[WO(C6H4O2)(C6H5O2)2](aq), distorted octahedral, singlet, ligand bound by 4 phenolic O and 1 phenolic OH, protonated at coordinated phenolic O and phenolic O; ligand, in any protonation state: catecholate by ωB97M-V/SMD//B3LYP-D4 with no outer waters => lowest Wiberg bond order from W to the ligand's phenolic O 0.66, highest Wiberg bond order from W to the ligand's phenolic O 0.86, Wiberg bond order from W to the ligand's phenolic OH 0.17, Wiberg bond order from W to oxo 1.79